DFT results

## the reaction cyclo[CH2CH2CH2CH2CH2]* → cyclo[CH2CH2CH2CH2CH]* + H* on W(110)
harmonic transition-state theory on rev-vdW-DF2 results
remark: this method missed its lab check on barriers
log10(kf/s⁻¹) at 200 °C: 7.4
log10(kf/s⁻¹) at 300 °C: 8.3
log10(kf/s⁻¹) at 400 °C: 8.9
log10 of the reverse rate constant in s⁻¹ at 300 °C, per site at unit coverages: 2.0
log10 of the reactive sticking probability at 300 °C: -2.7

## NH* + O* → OH* + N* step on the Al/Sc-terminated (111) facet of Al3Sc
harmonic transition-state theory on RPBE//rev-vdW-DF2 results
log10 of the forward rate constant in s⁻¹ at 200 °C, per site at unit coverages: -4.0
log10 of the forward rate constant in s⁻¹ at 300 °C, per site at unit coverages: -1.0
log10 of the forward rate constant in s⁻¹ at 400 °C, per site at unit coverages: 1.1
log10 of the reverse rate constant in s⁻¹ at 300 °C, per site at unit coverages: 12.1

## reaction Mo(Cp)* → Mo(cyclo[CCHCHCHCH])* + H* on Mo(321)
harmonic transition-state theory on r2SCAN+rVV10//rev-vdW-DF2 results
remark: the same calculation in rev-vdW-DF2 missed its lab check on barriers
log10(kf/s⁻¹) at 200 °C: 8.9
log10(kf/s⁻¹) at 300 °C: 9.7
log10(kf/s⁻¹) at 400 °C: 10.2
log10 of the reverse rate constant in s⁻¹ at 300 °C, per site at unit coverages: 3.6

## breakdown of AlH(CH3)2 already adsorbed on Al/Rh-terminated RhAl(110) into AlH(CH3)* and CH3*
harmonic transition-state theory on RPBE//rev-vdW-DF2 results
remark: a bond is so stretched that an adsorbate may be little more than its pieces; only an estimate, as no saddle converged
log10(kf/s⁻¹) at 200 °C: 7.9
log10(kf/s⁻¹) at 300 °C: 8.6
log10(kf/s⁻¹) at 400 °C: 9.1
log10 of the reverse rate constant in s⁻¹ at 300 °C, per site at unit coverages: 8.6

## CH2CHCH_ads → CHCHCH_ads + H_ads on silicon-terminated NiSi2(111)
harmonic transition-state theory on RPBE//rev-vdW-DF2 results
log10(kf/s⁻¹) at 200 °C: 0.0
log10(kf/s⁻¹) at 300 °C: 2.2
log10(kf/s⁻¹) at 400 °C: 3.8
log10 of the reverse rate constant in s⁻¹ at 300 °C, per site at unit coverages: 5.5

## reaction HI* → H* + I* on Al/Ni-terminated NiAl(110) precovered with 4.3 I per nm², cell cross-section 0.94 nm^2
harmonic transition-state theory on RPBE//rev-vdW-DF2 results
remark: the reactant is unbound in this method, so this means little
log10(kf/s⁻¹) at 200 °C: 9.9
log10(kf/s⁻¹) at 300 °C: 10.3
log10(kf/s⁻¹) at 400 °C: 10.5

## elementary step AlH(CH3)* + * → AlH* + CH3* on Al-terminated Al3Ta(110)
harmonic transition-state theory on RPBE//rev-vdW-DF2 results
log10(kf/s⁻¹) at 200 °C: 2.9
log10(kf/s⁻¹) at 300 °C: 4.5
log10(kf/s⁻¹) at 400 °C: 5.6
log10 of the reverse rate constant in s⁻¹ at 300 °C, per site at unit coverages: 10.1

## SiI3* → SiI2* + I* on Ni/Si-terminated NiSi(111)
harmonic transition-state theory on optB88-vdW//rev-vdW-DF2 results
remark: the same calculation in rev-vdW-DF2 missed its lab check on barriers
log10(kf/s⁻¹) at 200 °C: 12.3
log10(kf/s⁻¹) at 300 °C: 12.3
log10(kf/s⁻¹) at 400 °C: 12.4

## conversion of adsorbed CH2C(O)O and adsorbed oxygen into adsorbed CHC(O)O and adsorbed OH on Ir(111)
harmonic transition-state theory on RPBE//rev-vdW-DF2 results
log10 of the forward rate constant in s⁻¹ at 200 °C, per site at unit coverages: -2.3
log10 of the forward rate constant in s⁻¹ at 300 °C, per site at unit coverages: 0.4
log10 of the forward rate constant in s⁻¹ at 400 °C, per site at unit coverages: 2.3
log10 of the reverse rate constant in s⁻¹ at 300 °C, per site at unit coverages: 0.6

## the reaction SiCl2N(CH3)2* → SiClN(CH3)2* + Cl* on Si/Ti-terminated C54-TiSi2(131) (axes a < b < c)
harmonic transition-state theory on RPBE//rev-vdW-DF2 results
remark: a reactant or product has no intact minimum
log10(kf/s⁻¹) at 200 °C: 12.4
log10(kf/s⁻¹) at 300 °C: 12.5
log10(kf/s⁻¹) at 400 °C: 12.5

## surface reaction CNH_ads → NH_ads + C_ads at the Si-terminated (111) surface of CoSi2
harmonic transition-state theory on RPBE//rev-vdW-DF2 results
remark: the surface itself rearranges
log10(kf/s⁻¹) at 200 °C: -9.5
log10(kf/s⁻¹) at 300 °C: -6.0
log10(kf/s⁻¹) at 400 °C: -3.5
log10 of the reverse rate constant in s⁻¹ at 300 °C, per site at unit coverages: 7.4

## the reaction CH2CHC(O)CHCHCHC* → CH2CHC(O)CHCCHC* + H* on Rh(111)
harmonic transition-state theory on optB88-vdW//rev-vdW-DF2 results
remark: the same calculation in rev-vdW-DF2 missed its lab check on barriers
log10(kf/s⁻¹) at 200 °C: 7.2
log10(kf/s⁻¹) at 300 °C: 8.3
log10(kf/s⁻¹) at 400 °C: 9.0
log10 of the reverse rate constant in s⁻¹ at 300 °C, per site at unit coverages: 8.3

## surface reaction MoO(NH)Cl2(ads) + H(ads) → MoO(NH)Cl(ads) + HCl(ads) on Mo/N-terminated β-Mo2N(001)
harmonic transition-state theory on r2SCAN+rVV10//rev-vdW-DF2 results
remark: the same calculation in rev-vdW-DF2 missed its lab check on barriers; the program warned about an electronic state; only an estimate, as no saddle converged
log10 of the forward rate constant in s⁻¹ at 200 °C, per site at unit coverages: -13.0
log10 of the forward rate constant in s⁻¹ at 300 °C, per site at unit coverages: -8.3
log10 of the forward rate constant in s⁻¹ at 400 °C, per site at unit coverages: -4.9
log10 of the reverse rate constant in s⁻¹ at 300 °C, per site at unit coverages: 12.0

## H2 + Cl → HCl + H (all species adsorbed on Ni-terminated δ-Ni2Si(100), indexed with b < a < c)
harmonic transition-state theory on optB88-vdW//rev-vdW-DF2 results
remark: the same calculation in rev-vdW-DF2 missed its lab check on barriers; only an estimate, as no saddle converged
log10 of the forward rate constant in s⁻¹ at 200 °C, per site at unit coverages: 1.8
log10 of the forward rate constant in s⁻¹ at 300 °C, per site at unit coverages: 3.8
log10 of the forward rate constant in s⁻¹ at 400 °C, per site at unit coverages: 5.1
log10 of the reverse rate constant in s⁻¹ at 300 °C, per site at unit coverages: 12.4

## dissociation of Al(CH3CH(CH2)CH3)3I* into Al(CH3CH(CH2)CH3)3* and I* on Al-terminated θ-CuAl2(001)
harmonic transition-state theory on optB88-vdW//rev-vdW-DF2 results
remark: the same calculation in rev-vdW-DF2 missed its lab check on barriers
log10(kf/s⁻¹) at 200 °C: 8.2
log10(kf/s⁻¹) at 300 °C: 9.0
log10(kf/s⁻¹) at 400 °C: 9.6
log10 of the reverse rate constant in s⁻¹ at 300 °C, per site at unit coverages: 9.0

## the reaction CNH* → CN* + H* on Si-terminated IrSi(011) (axes b < a < c)
harmonic transition-state theory on rev-vdW-DF2 results
remark: this method missed its lab check on barriers
log10(kf/s⁻¹) at 200 °C: 1.7
log10(kf/s⁻¹) at 300 °C: 3.7
log10(kf/s⁻¹) at 400 °C: 5.1
log10 of the reverse rate constant in s⁻¹ at 300 °C, per site at unit coverages: 5.1

## SiH2Br2_ads → SiH2Br_ads + Br_ads on silicon-terminated NbSi2(10-12)
harmonic transition-state theory on rev-vdW-DF2 results
remark: this method missed its lab check on barriers; it probably has a faster way to split
log10(kf/s⁻¹) at 200 °C: 11.1
log10(kf/s⁻¹) at 300 °C: 11.4
log10(kf/s⁻¹) at 400 °C: 11.6
log10 of the reverse rate constant in s⁻¹ at 300 °C, per site at unit coverages: 4.3
log10 of the reactive sticking probability at 300 °C: 0.0

## AlO* → Al* + O* on Ru(0001)
harmonic transition-state theory on r2SCAN+rVV10//rev-vdW-DF2 results
remark: the same calculation in rev-vdW-DF2 missed its lab check on barriers
log10(kf/s⁻¹) at 200 °C: 8.0
log10(kf/s⁻¹) at 300 °C: 8.8
log10(kf/s⁻¹) at 400 °C: 9.3
log10 of the reverse rate constant in s⁻¹ at 300 °C, per site at unit coverages: 7.0

## AlClI3_ads → AlClI2_ads + I_ads on aluminum-terminated Al3Ti(110)
harmonic transition-state theory on r2SCAN+rVV10//rev-vdW-DF2 results
remark: the same calculation in rev-vdW-DF2 missed its lab check on barriers; a bond is so stretched that an adsorbate may be little more than its pieces; further bonds break past the saddle
log10(kf/s⁻¹) at 200 °C: 12.0
log10(kf/s⁻¹) at 300 °C: 12.1
log10(kf/s⁻¹) at 400 °C: 12.1

## CCCCC* → CCC* + C2* on Si-terminated tetragonal MoSi2(112)
harmonic transition-state theory on r2SCAN+rVV10//rev-vdW-DF2 results
remark: the same calculation in rev-vdW-DF2 missed its lab check on barriers; the surface itself rearranges
log10(kf/s⁻¹) at 200 °C: -9.1
log10(kf/s⁻¹) at 300 °C: -5.1
log10(kf/s⁻¹) at 400 °C: -2.3
log10 of the reverse rate constant in s⁻¹ at 300 °C, per site at unit coverages: -0.5

## Langmuir–Hinshelwood reaction between Al(N(CH3)2)3* and IrF6* yielding Al(N(CH3)2)3F* and IrF5* on the Al/Ir-terminated IrAl(110) slab
harmonic transition-state theory on r2SCAN+rVV10//rev-vdW-DF2 results
remark: the same calculation in rev-vdW-DF2 missed its lab check on barriers; the surface itself rearranges; only an estimate, as no saddle converged
log10 of the forward rate constant in s⁻¹ at 200 °C, per site at unit coverages: 13.0
log10 of the forward rate constant in s⁻¹ at 300 °C, per site at unit coverages: 13.1
log10 of the forward rate constant in s⁻¹ at 400 °C, per site at unit coverages: 13.1

## reaction dmbd* → CH3C(CH2)C(CH2)CH2* + H* on Ru/Si-terminated CsCl-type RuSi(110), dmbd: 2,3-dimethylbutadiene
harmonic transition-state theory on r2SCAN+rVV10//rev-vdW-DF2 results
remark: the same calculation in rev-vdW-DF2 missed its lab check on barriers
log10(kf/s⁻¹) at 200 °C: 4.7
log10(kf/s⁻¹) at 300 °C: 6.2
log10(kf/s⁻¹) at 400 °C: 7.3
log10 of the reverse rate constant in s⁻¹ at 300 °C, per site at unit coverages: 10.7
log10 of the reactive sticking probability at 300 °C: 0.0

## SiBrCl2_ads → SiBrCl_ads + Cl_ads on silicon-terminated TaSi2(10-12)
harmonic transition-state theory on r2SCAN+rVV10//rev-vdW-DF2 results
remark: the same calculation in rev-vdW-DF2 missed its lab check on barriers
log10(kf/s⁻¹) at 200 °C: 11.6
log10(kf/s⁻¹) at 300 °C: 11.7
log10(kf/s⁻¹) at 400 °C: 11.9
log10 of the reverse rate constant in s⁻¹ at 300 °C, per site at unit coverages: 9.1

## reaction Al(EtCp)(CH3)2* → Al(CH3)2* + (EtCp)* on Al/Co-terminated CoAl(110)
harmonic transition-state theory on r2SCAN+rVV10//rev-vdW-DF2 results
remark: the same calculation in rev-vdW-DF2 missed its lab check on barriers; the energy of spin polarization is rev-vdW-DF2's; only an estimate, as no saddle converged; the slab's lower magnetic state isn't used
log10(kf/s⁻¹) at 200 °C: 10.5
log10(kf/s⁻¹) at 300 °C: 11.1
log10(kf/s⁻¹) at 400 °C: 11.6
log10 of the reverse rate constant in s⁻¹ at 300 °C, per site at unit coverages: 10.2
log10 of the reactive sticking probability at 300 °C: 0.0